Calculated properties

According to ωB97X-D3(BJ), the reactant complex of the gas-phase ligand exchange ZrHF3 + BH3 → ZrH2F2 + BH2F (singlet) has a Mayer bond order of the additional H–B bond between the two reactants of 0.73 and a sum of Hirshfeld atomic charges Σq over the fragment from reactant 1 of 0.14 e.